compound  symmetry  case  functional  remark  result
oxygen interstitial (O_i) in amorphous In-Ga oxide with In:Ga = 3:1  -  averaged across sites  DD-PBE0 + transition-state theory with r²SCAN prefactors  a learned potential made the glass; not checked against measurements; it may sooner change its charge at some sites; a lower hop is often missed; leaves out hops that are too fast for the theory, which lowers the mean  log10 of the lowest-barrier hop rate per second, charge -2, spare oxide ion moving on, at 100 °C 1.0; log10 of the lowest-barrier hop rate per second, charge -2, spare oxide ion moving on, at 250 °C 4.5; log10 of the lowest-barrier hop rate per second, charge -2, spare oxide ion moving on, at 400 °C 6.4
Ag  Fm3̄m  freestanding 0.71-nm-thick (111)-oriented thin film, 3 atomic layers thick, top surface covered by an ordered oxygen overlayer at 6.9 atoms nm⁻²  PBEsol on rescaled r²SCAN geometries  not checked against measurements  [E(slab + n O) − E(slab) − (n/2) E(O₂)]/n without ZPE -0.06 eV
bare GaN(10-10)  -  etch step SOCl2(g) → Cl (on 1 Ga) + SOCl (on 1 Ga and 1 N) (SOCl2 breaking its S-Cl bond), 0.99 nm² cell  r²SCAN+rVV10  -  vacuum-aligned HOMO level of the starting slab -5.87 eV; E_LUMO − E_vac of the slab before reaction -3.95 eV
the reaction CH2C(C)CH* → CH2CC* + CH* on Al/Cu-terminated θ-CuAl2(101)  -  -  rev-vdW-DF2  -  breaking C–C bond length in the transition state 2.14 Å; abs(ν_imag) at the TS, rigid slab 317 1/cm; Q_ads^TS (Bader, net) -3.70 e; ΔZPE‡ (forward) -0.10 eV
RuTi  Pm3̄m  La diffusing by the vacancy mechanism, Ti-site substitutional–vacancy pair, vacancy also on the Ti site  RPBE on r²SCAN geometries  not checked against measurements; an upper bound; activation energies built on it missed their lab check  3D migration barrier 2.64 eV; E_saddle,max (solute hops) − E_min (solute–vacancy pair) 0.70 eV
V_O near the a-La₂O₃/a-SiO₂ interface  -  1.6 Å from interface 1 in a-SiO₂, coordinated by 2 Si  HISS  one site in one model; a metastable level in HSE06; the defect moves or rebonds away from this site; a nearby site is lower; a lower state of another sort isn't counted; not converged with the cell's size; the same calculation in HSE06 missed its lab check  Et − Ev (+2/+1), a-La₂O₃ 4.88 eV
dissociation of adsorbed ZnF into adsorbed Zn and F on Pt(111)  -  -  rev-vdW-DF2  this method missed its lab check  activation energy from the adsorbed reactant 1.24 eV
amorphous indium gallium oxide with an atomic In:Ga ratio of 1:5  -  Ga atom (bonded to 5 O at 1.87 to 2.08 Å), undefected host, quenched structure no. 8  HSE06 on r²SCAN geometries  such values missed their lab check; a learned potential made the glass  ⁷¹Ga QCC (C_Q) -8.3 MHz